r²SCAN+rVV10 predicts that Ag2Cl8SrZr (space group P-1) has a theoretical band gap of 2.3 eV.

r²SCAN+rVV10 gives Fr2I6Np (space group Fm-3m) a theoretical band gap of 1.4 eV.